Calculated properties

wurtz-stannite Li2CdGeO4 | DFT (r2SCAN) | mean linear expansion coefficient α at 200 K: 6.8 ppm/K | mean linear expansion coefficient α at 300 K: 9.9 ppm/K | mean linear expansion coefficient α at 400 K: 11.4 ppm/K | mean linear expansion coefficient α at 500 K: 12.3 ppm/K | mean linear expansion coefficient α at 700 K: 13.1 ppm/K | mean linear expansion coefficient α at 1000 K: 13.6 ppm/K